Computed values

Q: What does BEEF-vdW on rescaled rev-vdW-DF2 geometries give for the P_Ti defect 0.4 Å beneath the Si/Ti-terminated (210) surface of TiSi (axes b < c < a) (remark: the same calculation in rev-vdW-DF2 missed its lab check on pure metals)?
A: The ΔE_sub (P from PH₃(g) − 3/2 H₂(g), Ti to Ti(s)) is 1.67 eV and the energy of the impurity at this site relative to the same kind of site 5.1 Å deep (negative means more stable here) is -1.74 eV.